Calculated properties

DFT-r2SCAN run on CuNb(PO4)2 (P2_1/m) (remark: without LO-TO splitting) finished: highest zone-center phonon frequency = 1264 cm-1
DFT-r2SCAN run on W3MoTe2Se6 (P-6m2) (remark: signs depend on the cell's orientation) finished: second-harmonic coefficient (d22) = 3.83 pm/V
DFT-r2SCAN run on D019 Co3Pt finished: percent change of axes for 1 percent of volume (a) = 0.35, percent change of axes for 1 percent of volume (c) = 0.31
r2SCAN+U run on CaLaFeTiO6 (Pc), at 300 K finished: lattice thermal conductivity = 3.6 W/(m K), isotopically pure lattice thermal conductivity = 3.6 W/(m K), lattice thermal conductivity in 100 nm grains = 2.7 W/(m K), lattice thermal diffusivity = 1.3 mm²/s, isochoric heat capacity = 2.82 MJ/(m³ K), heat capacity weighted anharmonic linewidth percent of frequency = 3.0
DFT-r2SCAN run on MoTeO6 (R-3) finished: rms displacement along one axis at 298 K (Mo) = 0.054 Å, rms displacement along one axis at 298 K (Te) = 0.053 Å, rms displacement along one axis at 298 K (O) = 0.078 Å
HSE06+SOC run on CdAl4Sb4S (R3m), electrons as charge carriers finished: Seebeck coefficient at 300 K (doping 1e+18 per cm³) = -283 μV/K, Seebeck coefficient at 300 K (doping 1e+19 per cm³) = -114 μV/K, Seebeck coefficient at 300 K (doping 1e+20 per cm³) = -32 μV/K
DFT-r2SCAN run on calcite CaCO3 (R-3c) finished: highest mode slope = 5.8 cm-1/GPa, highest mode Gruneisen parameter = 0.32, least Gruneisen parameter of modes from 50 cm-1 = -4.8, bulk modulus = 79 GPa; vs experiment: bulk modulus = 76.8 GPa (calcite, isotropic polycrystalline average)
DFT-r2SCAN run on AgSb2O6 (C2/m) (remark: has imaginary modes; without LO-TO splitting) finished: highest zone-center phonon frequency = 664 cm-1
r2SCAN+SOC run on parkerite-type Rh3Bi2S2, hole carriers (remark: The undoped crystal's own electrons and holes change the coefficient by 10 μV/K or more up to 10²¹ per cm³ at 300 K, up to 10²¹ at 600 K and up to 10²¹ at 900 K, and the second set's often at heavier doping and lower temperature too. Those values, of which some even have their sign reversed, hang on the overlap, and on giving electrons and holes the same relaxation time. r2SCAN can close a real gap) finished: Seebeck coefficient at 300 K (doping 1e+18 per cm³) = 5 μV/K, Seebeck coefficient at 300 K (doping 1e+19 per cm³) = 5 μV/K, Seebeck coefficient at 300 K (doping 1e+20 per cm³) = 5 μV/K, Seebeck coefficient at 300 K (doping 1e+21 per cm³) = 2 μV/K
DFT-r2SCAN run on Ag3PS4 (P-43n) (remark: has imaginary modes) finished: highest polar longitudinal frequency = 524 cm-1
r2SCAN+rVV10 run on Pd2AuF6 (C2/m) (remark: without LO-TO splitting) finished: highest zone-center phonon frequency = 539 cm-1
DFT-r2SCAN run on Th3P4-type La3S4 finished: phonon energy below which half of the resistivity at 77 K lies = 9.6 meV